First-principles data

W2MoTe3Se3, free-standing 2D crystal / r2SCAN meta-GGA (remark: doubtful) / valence band maximum below the vacuum level: 5.23 eV
GaInO3 in No. 161, (11-20) face, film thickness 5.3 Å / HSE06@PBE / valence band maximum below the vacuum level: 7.97 eV
orthorhombic tridymite (SiO2) in C2221, (110) surface, 4.4 Å film / DFT (PBEsol) / valence band maximum below the vacuum level: 8.37 eV [measured: SiO2 (amorphous): ionisation energy 9.4 eV]
GeSiO4 in P21/c, (001) surface, 7.1 Å film / r2SCAN meta-GGA / valence band maximum below the vacuum level: 7.57 eV